Computed values

crystal; symmetry; system; method; remark; result
AlIn₃As₄; P4̄3m; copper at the aluminum position, alloy with ordered site occupancies, growth conditions best suited to forming the defect, μ_Cu − μ_Cu(elemental) = 0 eV, μ_Al − μ_Al(elemental) = -1.22 eV; r²SCAN+rVV10 with HSE06 band edges; not checked against measurements; "formation energy at the VBM for charge state 0 1.50 eV; formation energy at the VBM for charge state -1 1.72 eV; formation energy at the VBM for charge state -2 2.43 eV; formation energy with the Fermi level at midgap 1.20 eV"
m-HfO₂; -; niobium at the hafnium position, best-case growth conditions for incorporation, μ_Nb = -0.73 eV and μ_Hf = -3.76 eV with the elemental standard states as zero; r²SCAN with HSE06 band edges; not checked against measurements; "formation energy at the VBM for charge state +1 -3.41 eV; formation energy at the VBM for charge state 0 0.38 eV; formation energy at the VBM for charge state -1 4.77 eV; formation energy at the VBM for charge state -2 10.42 eV; formation energy with the Fermi level at midgap -0.56 eV"
tetragonal BaTiO3; P4mm; Si on Ti's site, in the growth that favours it most, with chemical potentials relative to the elements of -7.38 eV for Si and -8.22 eV for Ti; r²SCAN with HSE06 band edges; "the perfect host is probably unstable at 0 K; not checked against measurements"; "formation energy at the VBM for charge state +2 0.18 eV; formation energy at the VBM for charge state 0 1.61 eV; formation energy with the Fermi level at midgap 1.61 eV"
rhombohedral YOF; R3̄m; hafnium at the yttrium position, best-case growth conditions for incorporation, μ_Hf = -0.06 eV and μ_Y = -1.4 eV with the elemental standard states as zero; r²SCAN with HSE06 band edges; not checked against measurements; "formation energy at the VBM for charge state +1 -4.11 eV; formation energy at the VBM for charge state -1 7.66 eV; formation energy with the Fermi level at midgap -0.79 eV"
Si₂ON₂; Cmc2₁; magnesium at the silicon position, best-case growth conditions for incorporation, μ_Mg = -2.26 eV and μ_Si = -1.6 eV with the elemental standard states as zero; r²SCAN with HSE06 band edges; "an unsure finite-size correction; not checked against measurements"; "formation energy at the VBM for charge state +4 5.08 eV; formation energy at the VBM for charge state -2 9.78 eV; formation energy with the Fermi level at midgap 3.16 eV"
GeSi₃; P4̄m2; manganese interstitial defect, ordered phase of the alloy, optimal growth conditions for incorporation, Mn chemical potential -0.83 eV relative to its elemental reference; r²SCAN with HSE06 band edges; "a lower state may be missing; not checked against measurements"; "formation energy at the VBM for charge state +2 1.60 eV; formation energy at the VBM for charge state +1 1.86 eV; formation energy at the VBM for charge state 0 2.60 eV; formation energy with the Fermi level at midgap 2.32 eV"
CuAu-ordered GaAlAs2; P-4m2; interstitial N, an ordered alloy, in the growth that favours it most, with chemical potentials relative to the elements of -2.01 eV for N; r²SCAN with HSE06 band edges; "a lower state may be missing; not checked against measurements"; "formation energy at the VBM for charge state +1 3.66 eV; formation energy at the VBM for charge state 0 3.78 eV; formation energy at the VBM for charge state -1 4.73 eV; formation energy at the VBM for charge state -3 8.80 eV; formation energy with the Fermi level at midgap 3.78 eV"
HfSiO₄; I4₁/amd; chlorine interstitial defect, under the most favourable growth conditions for the dopant, Δμ_Cl = -1.2 eV relative to the elemental phase; r²SCAN with HSE06 band edges; "a lower state may be missing; an unsure finite-size correction; not checked against measurements"; "formation energy at the VBM for charge state +5 1.51 eV; formation energy at the VBM for charge state +4 1.33 eV"
MgO; -; fluorine interstitial defect, under the most favourable growth conditions for the dopant, Δμ_F = -3.34 eV relative to the elemental phase; r²SCAN with HSE06 band edges; "a lower state may be missing; not checked against measurements"; "formation energy at the VBM for charge state 0 5.37 eV; formation energy at the VBM for charge state -1 8.08 eV; formation energy with the Fermi level at midgap 4.81 eV"
GaInZnO₄; R3m; yttrium at the zinc position, best-case growth conditions for incorporation, μ_Y = -5.2 eV and μ_Zn = -0.21 eV with the elemental standard states as zero; r²SCAN with HSE06 band edges + a hydrogenic model with r²SCAN's band mass; not checked against measurements; formation energy at the VBM for charge state 0 0.98 eV
rutile MgF₂; P4₂/mnm; molybdenum at the magnesium position, best-case growth conditions for incorporation, μ_Mo = 0 eV and μ_Mg = -4.57 eV with the elemental standard states as zero; r²SCAN with HSE06 band edges; "an unsure finite-size correction; not checked against measurements"; "formation energy at the VBM for charge state +4 -7.30 eV; formation energy at the VBM for charge state +3 -7.92 eV; formation energy at the VBM for charge state +2 -7.23 eV"
B-Nb₂O₅; C2/c; copper interstitial defect, under the most favourable growth conditions for the dopant, Δμ_Cu = 0 eV relative to the elemental phase; r²SCAN with HSE06 band edges + a hydrogenic model with r²SCAN's band mass; "a lower state may be missing; not checked against measurements"; formation energy at the VBM for charge state 0 1.91 eV
zinc-blende GaP; F-43m; interstitial Fe, in the growth that favours it most, with chemical potentials relative to the elements of -0.09 eV for Fe; r²SCAN with HSE06 band edges; "a lower state may be missing; an unsure finite-size correction; not checked against measurements"; formation energy at the VBM for charge state +3 1.56 eV
diamond cubic Si; Fd-3m; interstitial Ag, in the growth that favours it most, with chemical potentials relative to the elements of 0 eV for Ag; r²SCAN with HSE06 band edges; "a lower state may be missing; not checked against measurements"; "formation energy at the VBM for charge state +1 1.85 eV; formation energy with the Fermi level at midgap 2.42 eV"
hexagonal CdS; -; molybdenum interstitial defect, under the most favourable growth conditions for the dopant, Δμ_Mo = 0 eV relative to the elemental phase; r²SCAN+rVV10 with HSE06 band edges; "a lower state may be missing; an unsure finite-size correction; not checked against measurements"; "formation energy at the VBM for charge state +4 0.00 eV; formation energy at the VBM for charge state +3 -0.73 eV; formation energy with the Fermi level at midgap 2.61 eV"
3C-SiC; -; bismuth at the carbon position, best-case growth conditions for incorporation, μ_Bi = 0 eV and μ_C = -0.59 eV with the elemental standard states as zero; r²SCAN with HSE06 band edges; "not converged with the cell's size; not checked against measurements"; "formation energy at the VBM for charge state +2 6.35 eV; formation energy at the VBM for charge state +1 6.69 eV; formation energy with the Fermi level at midgap 7.80 eV"
h-BN; -; palladium interstitial defect, under the most favourable growth conditions for the dopant, Δμ_Pd = 0 eV relative to the elemental phase; r²SCAN+rVV10 with HSE06 band edges; "a lower state may be missing; an unsure finite-size correction; not checked against measurements"; formation energy at the VBM for charge state +2 1.28 eV
ZrHfO₄; Cmmm; zinc at the hafnium position, best-case growth conditions for incorporation, μ_Zn = -2.18 eV and μ_Hf = -9.21 eV with the elemental standard states as zero; r²SCAN with HSE06 band edges + a polaron self-interaction correction; "the host itself is unstable; the chemical potentials are unsure; not checked against measurements"; formation energy at the VBM for charge state -1 4.62 eV
α-AlF3; R-3c; Y on Al's site, in the growth that favours it most, with chemical potentials relative to the elements of -2.47 eV for Y and 0 eV for Al; r²SCAN with HSE06 band edges; "not converged with the cell's size; not checked against measurements"; "formation energy at the VBM for charge state 0 1.57 eV; formation energy with the Fermi level at midgap 1.57 eV"
GaAs; -; silicon at the gallium position, best-case growth conditions for incorporation, μ_Si = -0.16 eV and μ_Ga = -0.82 eV with the elemental standard states as zero; r²SCAN with HSE06 band edges + a hydrogenic model with r²SCAN's band mass; "not converged with the cell's size; not checked against measurements"; formation energy at the VBM for charge state 0 1.02 eV
anatase (TiO₂); -; tungsten interstitial defect, under the most favourable growth conditions for the dopant, Δμ_W = 0 eV relative to the elemental phase; r²SCAN with HSE06 band edges; "a lower state may be missing; not checked against measurements"; "formation energy at the VBM for charge state +4 -10.57 eV; formation energy at the VBM for charge state +3 -7.40 eV; formation energy at the VBM for charge state +2 -4.30 eV"
C-type Y₂O₃; -; carbon at the oxygen position, best-case growth conditions for incorporation, μ_C = -0.22 eV and μ_O = -5.88 eV with the elemental standard states as zero; r²SCAN with HSE06 band edges; not checked against measurements; "formation energy at the VBM for charge state +3 -4.82 eV; formation energy at the VBM for charge state +2 -2.40 eV; formation energy at the VBM for charge state +1 0.68 eV; formation energy at the VBM for charge state 0 3.54 eV; formation energy at the VBM for charge state -1 6.96 eV; formation energy at the VBM for charge state -2 11.16 eV"
α-Ga2O3; R-3c; Gd on Ga's site, in the growth that favours it most, with chemical potentials relative to the elements of -4.96 eV for Gd and -0.17 eV for Ga; r²SCAN with HSE06 band edges; "the guest's 4f shell is frozen; not checked against measurements"; "formation energy at the VBM for charge state +2 1.53 eV; formation energy at the VBM for charge state 0 2.23 eV; formation energy with the Fermi level at midgap 2.23 eV"
InP; -; silicon interstitial defect, under the most favourable growth conditions for the dopant, Δμ_Si = 0 eV relative to the elemental phase; r²SCAN+rVV10 with HSE06 band edges; "a lower state may be missing; the guest may have taken a host atom's site; not checked against measurements"; formation energy at the VBM for charge state 0 3.92 eV
m-ZrO₂; -; lanthanum at the zirconium position, best-case growth conditions for incorporation, μ_La = -8 eV and μ_Zr = -9.04 eV with the elemental standard states as zero; r²SCAN with HSE06 band edges + a polaron self-interaction correction; not checked against measurements; formation energy at the VBM for charge state 0 2.86 eV
B-Ta₂O₅; -; argon interstitial defect, under the most favourable growth conditions for the dopant, Δμ_Ar = 0 eV relative to the elemental phase; r²SCAN with HSE06 band edges; "a lower state may be missing; the defect may not keep this charge in a larger cell; not checked against measurements"; formation energy at the VBM for charge state -1 9.73 eV
alpha-As₂Te₃; C2/m; carbon at the arsenic position, 4i Wyckoff site, 3 Te neighbours, mean distance 2.67 Å, most favourable growth conditions, Δμ_C = 0 eV and Δμ_As = -0.02 eV relative to the elemental phases; r²SCAN+rVV10 with HSE06 band edges; "a lower state may be missing; not checked against measurements"; "formation energy at the VBM for charge state +1 3.16 eV; formation energy at the VBM for charge state 0 3.61 eV; formation energy at the VBM for charge state -1 4.33 eV; formation energy with the Fermi level at midgap 3.54 eV"
zinc-blende BP; F-43m; interstitial Na, in the growth that favours it most, with chemical potentials relative to the elements of -0.39 eV for Na; r²SCAN with HSE06 band edges + a hydrogenic model with r²SCAN's band mass; "a lower state may be missing; not checked against measurements"; formation energy at the VBM for charge state 0 6.53 eV
AlAs; -; gadolinium at the aluminum position, best-case growth conditions for incorporation, μ_Gd = -2.36 eV and μ_Al = 0 eV with the elemental standard states as zero; r²SCAN with HSE06 band edges; "the guest's 4f shell is frozen; not checked against measurements"; "formation energy at the VBM for charge state 0 2.19 eV; formation energy with the Fermi level at midgap 2.19 eV"
diamond-cubic Ge; Fd-3m; interstitial K, in the growth that favours it most, with chemical potentials relative to the elements of -0.58 eV for K; r²SCAN with HSE06 band edges + a hydrogenic model with r²SCAN's band mass; "an unsure finite-size correction; a lower state may be missing; not checked against measurements"; formation energy at the VBM for charge state 0 4.01 eV
fluorite CaF₂; -; arsenic at the calcium position, best-case growth conditions for incorporation, μ_As = 0 eV and μ_Ca = -6.66 eV with the elemental standard states as zero; r²SCAN with HSE06 band edges; "an unsure finite-size correction; not checked against measurements"; "formation energy at the VBM for charge state +3 -7.01 eV; formation energy at the VBM for charge state -3 23.82 eV; formation energy at the VBM for charge state -4 31.77 eV"
ferroelectric NbLiO₃; R3c; phosphorus interstitial defect, under the most favourable growth conditions for the dopant, Δμ_P = -0.66 eV relative to the elemental phase; r²SCAN with HSE06 band edges; "a lower state may be missing; not checked against measurements"; "formation energy at the VBM for charge state +4 -11.41 eV; formation energy at the VBM for charge state +3 -9.21 eV"